Computed values

Q: What does r2SCAN give for Si→Al substitution at the Ti5Si3(0001)/Si(111) junction interface (incorporated dose: 1.95x10^14 at/cm2) (remark: another sort of site lies lower; the contact is strongly strained; an idealized interface; this method failed its lab check)?
A: The energy change on moving the impurity from the main interface site to the Si site in the bulk of Ti5Si3 is 1.31 eV.

Task: estimate the r2SCAN result for indium sitting on aluminum or gallium sites where the Al0.25Ga0.75As layer meets the underlying GaAs(001) (incorporated dose: 1.56x10^14 at/cm2).
Answer: energy change on moving the impurity from the main interface site to the Ga site in the bulk of GaAs 0.03 eV, relative energy ΔE (substituting for Ga in GaAs atomic layer 7, main interface site = 0) 0.03 eV, energy relative to the main interface site (Ga site, third atomic layer of GaAs) 0.03 eV, energy difference ΔE for Ga-site substitution in the first GaAs atomic layer, measured from the main interface site 0.02 eV, ΔE (substituting for Al in Al0.25Ga0.75As atomic layer 2, relative to the main interface site) 0.03 eV and ΔE (substituting for Ga in Al0.25Ga0.75As atomic layer 2, relative to the main interface site) 0.00 eV